Computed values

Within r²SCAN on r²SCAN+rVV10 geometries, an isolated slab with 6 metal-atom layers built from bulk P21/c HfO₂ in the (1̄11) orientation (bare, doped with 1 Nb for Hf and 1 N for O per 44 Å² cell, dopants in the outermost cation layer) (remark: not checked against measurements) is found to have a solution energy (taking up monoclinic NbON and giving off monoclinic HfO2) of 0.046 eV per Nb and an E_vac offset change vs. undoped film (dopant-side face − far face) of -0.22 eV.